Computed values

crystal, symmetry, system, method, remark, result
Pt3BaO6, Cmmm, -, LAK, -, density of states within about 0.2 eV of the Fermi energy 0.183 states/eV per atom
AlScBN3, P3m1, -, PET-OMat-S (machine-learned potential), without LO-TO splitting, highest-frequency Γ mode without LO–TO splitting 1157 cm-1
Zn2GeSiN4, P21, +3% (001) biaxial strain, HSE06@PBE, -, calculated smallest direct gap 3.654 eV
BaFe2Ge2O8, P-3c1, -, PBE+U, -, largest single-site spin moment (m_max) 4.240 μB
FePb2I6, Fm-3m, -, SevenNet-l3i5 (machine-learned potential), -, E_f -0.28 eV/atom
SnNaP, P63mc, -, DFT (PBE), -, B0 30 GPa
Li6SiMoO8, Pm, "under biaxial strain of +3% in the (001) plane, other dimensions fixed", PET-OMAD-S (machine-learned potential), -, elastic strain energy 8.170 meV/atom; mean in-plane normal stress in the tension-positive convention 3.895 GPa
SrAu4P2, R-3m, -, DFT (PBE), -, mean atomic volume 20.4 Å³/atom
WNbTe4, P-6m2, -, optB88-vdW, -, density of states within about 0.2 eV of the Fermi energy 0.549 states/eV per atom
GeSi2, Imma, under an applied pressure of 6 GPa, PET-OMat-S (machine-learned potential), without LO-TO splitting, highest-frequency Γ mode without LO–TO splitting 526 cm-1
Sn5Si7, P3m1, -, PET-OMAD-S (machine-learned potential), -, mean atomic volume 25.5 Å³/atom
Hf3NbO8, Cmmm, -, DFT (r2SCAN), doubtful, density of states within about 0.4 eV of the Fermi energy 0.341 states/eV per atom
Ge4SSe2Te, Pm, +1% [010] uniaxial strain, rev-vdW-DF2, -, cell parameter a 4.407 angstrom; lattice constant b 3.959 angstrom; c 11.09 angstrom; mass density 5.221 g/cm^3; average nearest-neighbor distance 2.558 angstrom; smallest first-neighbour distance of selenium 2.574 angstrom
W3Mo2, C2/m, -1.6% biaxial strain in the (001) plane, DFT (r2SCAN), -, longest W bond length in the first coordination shell 2.743 angstrom; relative change in the (001) interplanar spacing 1.260 %
MoSeTe, P-3m1, -1.2% (0001) biaxial strain, PBE0@PBE, -, calculated band-gap energy 1.58 eV
TaTiSi2, P-6m2, -, DFT (PBEsol), -, B0 170 GPa
rock-salt LaAs, Fm-3m, -, BLYP, -, isotropic shear modulus μ (Hill approximation) 37.95 GPa; Hill-averaged Young's modulus 93.92 GPa; C11 129.3 GPa; C12 24.73 GPa; C44 30.56 GPa; isotropic Poisson ratio (VRH) 0.237
In2Sb2Se3Te3, Imm2, -2% [001] uniaxial strain, PET-MAD-S 1.6 (machine-learned potential), -, mean atomic volume 28.3 Å³/atom
NiCu5Ti4, P4/mmm, -, MACE-MPA-0 (machine-learned potential), -, C11 132.9 GPa; C12 138.0 GPa; C13 116.5 GPa; C33 131.6 GPa; C44 67.49 GPa
CdGeNAs, P3m1, under an applied pressure of 3 GPa, SevenNet-0 (machine-learned potential), -, mean atomic volume 18.8 Å³/atom
PbSi5N8, R-3m, -, PBE0@PBE, -, calculated band-gap energy 2.75 eV
PbMnO3, R3m, constrained to the MnSnO3 lattice, DFT (PBEsol), -, density of states within about 0.4 eV of the Fermi energy 0.220 states/eV per atom; spin polarisation near the Fermi level 92.63 %; largest single-site spin moment (m_max) 2.662 μB
CuNiCo, P3m1, -, EAM (force field), -, isotropic shear modulus μ (Hill approximation) 70.34 GPa; Hill-averaged Young's modulus 183.2 GPa; C11 276.1 GPa; C12 108.7 GPa; C13 82.82 GPa; C33 291.3 GPa
Mg4GeSiO8, P3m1, -, HSE06@PBE, -, calculated smallest direct gap 5.823 eV